DFT results

platinum cluster (n = 6) on a monolayer MoTe2 support (lowest-energy isomer identified, without surface reaction) was studied in rev-vdW-DF2 (remark: the same calculation in r2SCAN+rVV10 missed its lab check; rests on an intact structure that is metastable against reacting with the surface; the program warned about an electronic state), where its binding energy per atom against free atoms (positive if bound) equals 4.14 eV.